DFT results

Formula	Space group	Case	experimental value	Theory	Remark	Result
strontium orthogermanate	Fddd	indium dopant on a germanium site, site fraction 1/4	-	RS-DDH	-	calculated largest energy gap near the Fermi level 3.994 eV; calculated HOMO-LUMO gap 1.984 eV; M_tot per cell 1 μ_B; maximum site-projected spin moment 0.242 μ_B
(100) NaBGeO4 surface	I-4	thickness t = 12.1 Å	-	vdW-DF-cx	doubtful: it includes the strain energy of another functional's geometry	surface energy γ 1.45 J m-2
ordered KI0.5Br1.5	C2/m	-	-	DFT (r2SCAN)	-	E_f -1.47 eV atom⁻¹
TiCu2Ge	P4/mmm	silicon dopant on a germanium site, 12.5% Si-doped	-	DFT (r2SCAN)	-	near-Fermi-level density of states (DOS, window half-width ≈ 0.4 eV) 0.543 states/eV per atom
LiSr3Ru2O9	P-3	neutral Sr vacancy (site 1 of 2), 45-atom cell	-	PBEsol+DMFT	-	largest local d moment surviving at long times in the paramagnet 0.603 μ_B; maximum short-time (τ = 0) d-shell moment 1.818 μ_B
(110) Rb2ReBr6 surface	Fm-3m	thickness t = 11.1 Å	-	DFT-PBEsol	not the ground state	surface energy γ 0.09 J m-2
Mg2CdZnTe4	R3m	(11-20) surface, 6.7 Å film	-	DFT (r2SCAN)	-	calculated min. direct gap 2.494 eV
Bi2SO6	C2/c	-	-	TM	-	calculated energy gap 2.98 eV
(001) Mn2Ge surface	I4/mmm	thickness t = 18.4 Å	-	DFT (LDA)	-	E_vac − E_F 4.55 eV
(010) La3Mn2N5 surface	Immm	thickness t = 3.7 Å	-	hybrid DFT (HSE06)	not the ground state; doubtful	calculated energy gap 0.68 eV
lithium niobite (LiNbO2)	-	cerium dopant on a niobium site, site fraction 1/8	-	DSH	doubtful: the moment doesn't fit the electron count, so bands are partly filled on this k-mesh	calculated largest energy gap near the Fermi level 1.459 eV; calculated HOMO-LUMO gap 0.000 eV; M_tot per cell 0.778 μ_B; maximum site-projected spin moment 0.165 μ_B
zinc oxide	I4cm	nickel dopant on a zinc site, site fraction 1/16	undoped ZnO (P63mc): band gap 3.2 eV (bulk)	hybrid DFT (HSE06)	-	calculated largest energy gap near the Fermi level 2.316 eV; calculated HOMO-LUMO gap 2.316 eV; M_tot per cell 2 μ_B; maximum site-projected spin moment 1.704 μ_B